Crystal  Case  Method  Remark  Bader charge on Ni in the ground state [e]  Final-state Bader charge of Ni, including the core-hole charge [e]
clean NiSi(010) (Pnma setting, b the shortest axis)  surface Ni atom (bonded to H and 4 Si, and to Si of the adsorbate; 0.1 Å above the adsorbate-free surface's top heavy atom) beside reacted SiH4 (split into SiH3 (on Ni and Si) and H (on Si)), coverage 0.89 per nm²  r2SCAN on r2SCAN+rVV10 geometries  the thin slab distorts; the surface is metastable, as it has a lower form; other products may be lower  -0.40  -0.01
bare NiAl(110)  surface Ni atom (bonded to H, 6 Al and 4 Ni, and to Si of the adsorbate; 0.1 Å above the adsorbate-free surface's top heavy atom; one of 2 alike) beside intact adsorbed SiH3Cl, coverage 1.08 per nm²  r2SCAN on r2SCAN+rVV10 geometries  partly dissociated, with a bond stretched by over 18%; at best metastable, as a reacted form is lower  -1.35  -0.57